In3Te2S2 (No. 12) / PBEsol / average first-shell bond length around the In site 2.658 Å
InB3N2P2 (No. 6) / PBEsol / average first-shell bond length around the In site 2.181 Å
In4CuO7 (No. 12) / r²SCAN / average first-shell bond length around the In site 2.227 Å
YIn4 (No. 11) / PBEsol (remark: doubtful: a label or description may not fit the structure that was computed) / average first-shell bond length around the In site 3.172 Å
La2Zn3In5 (No. 5) / r²SCAN / average first-shell bond length around the In site 2.827 Å
Ga3In2N4Sb (No. 8) / r²SCAN / average first-shell bond length around the In site 2.204 Å
ordered In1.5Al0.5NAs (No. 6) / r²SCAN (remark: doubtful: a label or description may not fit the structure that was computed) / average first-shell bond length around the In site 2.349 Å